Computed values

Within r²SCAN, Ag at the Σ3 (112)[1-10] symmetric tilt grain boundary in fcc Cu (one solute atom per 0.63 nm²) (remark: not checked against measurements) is found to have a free surface segregation energy E_seg (bulk Cu substitutional reference, as-cleaved solute site, exothermic negative) of -0.44 eV.